crystal	symmetry	case	expt.	theory	remark	result
HoMnAl	Imma	-	-	r²SCAN, for the best-conducting or the mean polarisation	above a zero of ε1 at 4.02 eV that is too damped to count	energy of the lowest plasmon for the best-conducting or the mean polarisation 14.65 eV
Au₂BaSe₄Si	I222	-	-	r²SCAN+rVV10	-	lowest optical vibration at Γ 28 cm⁻¹; highest vibration at Γ, with the longitudinal shift 421 cm⁻¹; largest principal static permittivity 14.6
Cd5SeS4	P21	-	-	DFT-HSE06	-	computed band gap 2.08 eV
IrMnO₄	I4₁md	-	-	Boltzmann equation in r²SCAN	-	share of the lattice thermal conductivity that is tunnelling between modes at 300 K by the Boltzmann equation in r2SCAN 0.54 %; mean width of the phonons, as a share of their frequency, in r2SCAN at 300 K 0.5 %
N₅Nb₄	I4/m	-	-	DFT-PBEsol	-	logarithmic mean energy of the phonons that couple 24.5 meV; London penetration depth without defects 51 nm; coherence length without defects 67 nm; spread of the superconducting gap over the Fermi surface 42 %; product of λ and the phonons' mean square energy 942 meV²
AlGa₄Ir	I4/mcm	-	-	DFT-r2SCAN	-	density 8.30 g/cm³; energy above competing phases 21 meV/atom; cohesive energy 4.02 eV/atom; states at Fermi level 0.39 per eV per atom
Ho₃N₂ (101̄1) surface	P3̄m1	-	-	DFT-r2SCAN	-	surface energy 1.35 J/m2
Cu₃NaO₂ (010) surface	Ibam	-	-	r²SCAN+U	may be polar	surface energy 1.81 J/m2
Sr3W2O9	R-3c	-	-	HSE06, of the electrons alone, at long wavelengths	-	birefringence 0.116; refractive index 2.029
BeCuGaSe₃	I4̄2d	temperature: 600, bands: hse06, carriers: electrons, doping: 19	-	perturbation theory (r²SCAN)	-	electronic permittivity, as AMSET was given it 7.6
La₄N₅Ta	I4	-	-	DFT-r2SCAN	-	lowest plasma frequency of any direction 2.98 eV; highest plasma frequency of any direction 3.92 eV; plasma frequency along a 2.98 eV; plasma frequency along b 2.98 eV; plasma frequency along c 3.92 eV; root-mean-square Fermi velocity 4.78 10⁵ m/s
DyO₄Pa	P4/mmm	-	-	DFT-HSE06	-	density 9.98 g/cm³; energy above competing phases -153 meV/atom
S₆SiSn₂	C2/c	-	-	r²SCAN+rVV10	-	volume 25.8 Å³/atom
Ho₂In₆PdTl₂	P4/mmm	-	-	DFT-r2SCAN	-	density 9.66 g/cm³; energy above competing phases 23 meV/atom; states at Fermi level 0.33 per eV per atom
CuNaS₃Ti	Pnma	-	-	r²SCAN+rVV10	-	net moment 0.00 μB/atom
InTh₃	Pm3̄m	-	-	DFT-r2SCAN	-	net moment 0.00 μB/atom
ordered In₀.₅Ga₀.₅N	I4̄2d	-	-	AMSET without the carriers' screening of phonons (r²SCAN's bands fitted to HSE06's, with spin-orbit coupling)	-	share of polar phonons in the pure crystal's scattering of holes at 900 K 93 %; ratio of the best axis's peak power factor with holes at 900 K by AMSET to the worst axis's at that doping 1.1; peak power factor with holes at 900 K by AMSET along the best axis 29.5 μW/(cm K²); conductivity with 10¹⁹ holes per cm³ at 900 K by AMSET 10 S/cm; mobility with 10¹⁹ holes per cm³ at 900 K by AMSET 7 cm²/(V s)
Co₆Ga₃GeMn₆	R3m	-	-	DFT-r2SCAN	-	energy of formation -0.24 eV/atom
Cu₂S	P4₃2₁2	-	density 5.93 g/cm³ (tetragonal, quenched high-pressure form, specific gravity); Cu2S (phase not stated): cohesive energy 3.55 eV per atom (heats of formation)	DFT-r2SCAN	-	density 6.05 g/cm³; energy above competing phases 25 meV/atom; cohesive energy 3.78 eV/atom
AgSe₃Sn₂ (010) surface	Immm	-	-	r²SCAN+rVV10	-	surface energy 0.44 J/m2
pseudobrookite MgO₅Ti₂	-	-	band gap 3.4 eV (pseudobrookite)	DFT-HSE06	-	computed band gap 4.49 eV
NbCuSi	Pnma	(112) surface	-	DFT-r2SCAN	-	surface energy 2.11 J/m2
Cu₃GeH	Pm3̄m	-	-	r²SCAN+rVV10	-	bulk modulus 142 GPa
BeTe₄Zn₃	P4̄3m	-	-	a calculation of effective masses (r²SCAN on HSE06's structure, without spin-orbit coupling)	-	holes' distance to the next band at their edge 0.00 eV
CdLa₂O₂	I4/mmm	-	-	DFT-r2SCAN	-	energy of formation -2.56 eV/atom
Ca₂Pd₃	R3̄m	spin-orbit: if heavy	-	DFT-r2SCAN	-	logarithmic mean energy of the phonons that couple in r2SCAN, with any correction for spin-orbit coupling 8.7 meV; product of λ and the phonons' mean square energy in r2SCAN, with any correction for spin-orbit coupling 40 meV²
O₉YZr₄	P1	-	-	DFT-r2SCAN	-	volume 12.3 Å³/atom
layered perovskite Ca₃O₇Ti₂	-	-	-	DFT-r2SCAN	-	lattice thermal conductivity along a at 300 K by the Boltzmann equation in r2SCAN 3.19 W/(m K); lattice thermal conductivity along b at 300 K by the Boltzmann equation in r2SCAN 3.51 W/(m K); lattice thermal conductivity along c at 300 K by the Boltzmann equation in r2SCAN 3.56 W/(m K); free path beyond which half of the heat is carried at 300 K by the Boltzmann equation in r2SCAN 16.3 nm; mean lattice thermal conductivity with one isotope of each element at 300 K by the Boltzmann equation in r2SCAN 3.43 W/(m K); share of the heat-carrying phonons' scattering that is by four-phonon collisions at 300 K by the Boltzmann equation in r2SCAN 9.1 %
Be₂HgZr₂	P4/mbm	-	-	the Boltzmann equation for a metal (r²SCAN, scaled by Ziman's formula, with PBEsol's spin-orbit correction)	-	phonon-limited resistivity at 77 K by Ziman's formula in r2SCAN, with any correction for spin-orbit coupling 7.90 μΩ cm
Fe4Zn	R-3m	(0001) surface	-	DFT-r2SCAN	-	work function 4.38 eV
CdLa₂N	Cmcm	-	-	G0W0@r²SCAN	-	lifetime of electrons at 2 eV by G0W0 7.6 fs; inelastic mean free path of electrons at 2 eV by G0W0 0.8 nm; inelastic mean free path of electrons at 5 eV by G0W0 0.3 nm; lifetime of holes at 2 eV by G0W0 6.1 fs; inelastic mean free path of holes at 2 eV by G0W0 2.1 nm
N₈Ti₃Y₅	R3̄m	-	-	DFT-r2SCAN	-	net moment 0.00 μB/atom